Calculated properties

## zincblende AlN with 41.7% Sc cation substitution, fully relaxed Al28Sc20N48 supercell, one special quasi-random structure
HSE06 on r2SCAN+rVV10 geometries results
remark: not checked against measurements
highest filled level relative to the wurtzite phase's (aligned at the anions): -0.20 eV
lowest empty level relative to the wurtzite phase's (aligned at the anions): -0.69 eV

## cubic zinc-blende AlN with 12.5% of the cations substituted by Mg and 12.5% by Hf, fully relaxed Al36Mg6Hf6N48 supercell, one special quasi-random structure
HSE06 on r2SCAN+rVV10 geometries results
remark: not checked against measurements
highest filled level relative to the wurtzite phase's (aligned at the anions): -0.34 eV
lowest empty level relative to the wurtzite phase's (aligned at the anions): -0.34 eV